compound, case, method, remark, (0/2−) transition level below the conduction band [eV], (0/2−) transition level above the valence band [eV]
interstitial O in amorphous In-Ga-Zn-O with an In:Ga:Zn atomic ratio of 2:3:1, "at a site where it rests at charge 0 as a peroxide ion, with O bonded to Ga at 1.95 Å, In at 2.11 Å, and O bonded to Ga at 2.09 Å, In at 2.17 Å, In at 2.27 Å", HISS, "a learned potential made the glass; not checked against measurements, and a related check on crystals missed; one site in one model", 1.60, 2.10